| Crystal | Case | Method | Remark | Mean bond length of O [Å] |
|---|---|---|---|---|
| tetragonal (P42/nmc) Hf0.5Zr0.5O2 with La on 6.25% of the cation sites, compensating vacancies on 1.56% of the O sites and uncompensated vacancies on 1.56% of the O sites | stress-free, one quasi-random Hf15Zr15La2O62 cell | r2SCAN+rVV10 | the tetragonal cell is distorted, and is tetragonal only on average | 2.152 |